DFT results

Q: What does DFT-r2SCAN give for Mg1 Rh4 Zn8 [No. 139]?
A: The density of states at the Fermi level is 0.29 per eV per atom.

Task: estimate the DFT-r2SCAN result for BaPd3Si2 [P6/mmm].
Answer: magnitude of the Pd quadrupole coupling constant 37.9 MHz, highest pure quadrupole resonance frequency of palladium 10.9 MHz, principal EFG component Vzz at the Si site -1.15 ×10²¹ V/m² and (Vxx − Vyy)/Vzz at the Si site 0.00

Q: What does r²SCAN shifted to the HSE06 gap give for Al1 B1 O4 Pb1 [No. 62]?
A: The na(589 nm) is 1.95, the real part of the refractive index for E ∥ b at 589 nm is 2.08 and the refractive index n in the crystallographic c direction at λ = 589 nm is 2.04.

Task: estimate the r²SCAN+rVV10 result for Co1 S1 Te1 [No. 156].
Answer: color coordinate L* 78, a* -6, CIELAB b* 5 and CIELAB chroma C* 7

Task: estimate the DFT-r2SCAN result for Co4 Ga2 La3 [No. 12].
Answer: rigidity modulus 22.0 GPa, elastic modulus (E) 60.1 GPa, Poisson coefficient 0.37, ρ_calc 7.27 g/cc, bulk modulus of elasticity 71.8 GPa and universal elastic anisotropy (AU) 2.8

Task: estimate the DFT-r2SCAN result for Fe1 Ga1 Mn1 Ti1 [No. 216].
Answer: magnetic polarization J 0.91 T and degree of spin polarisation at the Fermi energy -7 %

Task: estimate the DFT-r2SCAN result for Bi7 Nb3 O18 [No. 1].
Answer: r2SCAN-calculated gap in the absence of spin-orbit effects 2.50 eV

Q: What does DFT-r2SCAN give for Ge1 Pd3 Sc4 [No. 166]?
A: The density of states at the Fermi level is 0.64 per eV per atom.

Task: estimate the r²SCAN+rVV10 result for Cl8 In1 Na1 Pb2 [No. 10].
Answer: average Bader volume of Na 9.6 Å^3, average Bader volume of Pb 24.2 Å^3, average Bader volume of In 13.7 Å^3 and average Bader volume of Cl 33.0 Å^3

Task: estimate the DFT-r2SCAN result for In1 Mg1 N1 Sc2 [No. 123].
Answer: Sc 3d PDOS at EF (states/eV/Sc atom) 0.20, In 5s PDOS at EF (states/eV/In atom) 0.001, In 5p PDOS at EF (states/eV/In atom) 0.046 and N 2p PDOS at EF (states/eV/N atom) 0.008

Task: estimate the DFT-r2SCAN result for C6 Cr2 Mn21 [No. 1].
Answer: magnetic polarization J 0.12 T and degree of spin polarisation at the Fermi energy -17 %

Q: What does r²SCAN+SOC give for Br1 Cl5 K2 Tc1 [No. 107]?
A: The MCA constant is -0.24 MJ/m³ and the magnetic anisotropy energy (MAE) is -0.35 meV per magnetic atom.